{"compound": "methyl-functionalized amorphous SiO2 (model of SiOCH) with 2.8 Si-CH3/nm² and 1.4 OH/nm²", "system": "reaction O-H* + IiPr → O* and (IiPr·H)* (IiPr = 1,3-diisopropylimidazol-2-ylidene), 1.45 nm² periodic slab model", "method": "r2SCAN+rVV10", "remark": "one patch of a glass that a learned potential made; the slab may have a lower form", "bond distance of the new H-C bond in the final state [Å]": 1.12}